Calculated properties

[GLLB-SC] GeTi3O8 (space group C2): computed band gap = 6.02 eV
[Stillinger-Weber (force field)] Hg2SeTe (space group P-4m2), +5.4% shear strain between [110] and [001]: lowest optical phonon at the zone centre (negative if imaginary) = 57.96 cm⁻¹
[DFT (LDA)] 1T-SnSe2 (space group P-3m1), under 4 GPa: lowest optical phonon at the zone centre (negative if imaginary) = 149.7 cm⁻¹
[DFT-PBEsol] La2TiGaO6 (space group P4/mmm), at 20 GPa: net magnetic moment = 0.06 μB per atom
[PET-OMAD-S (machine-learned potential)] In2Sb2SeTe5 (space group Cm): shear modulus (Hill average) = 16.63 GPa, Young's modulus (Hill average) = 43.14 GPa
[SevenNet-0 (machine-learned potential)] ordered Ta0.25Nb0.75Co3 (space group Pmm2) (remark: without LO-TO splitting): highest zone-center phonon frequency = 235 cm⁻¹
[DFT-r2SCAN] gallium aluminum antimonide (Ga2AlSb3) (space group P3m1): computed band gap = 0.55 eV
[DFT (LDA)] scandium manganese germanide (ScMn6Ge6) (space group P6/mmm): formation energy = -0.31 eV per atom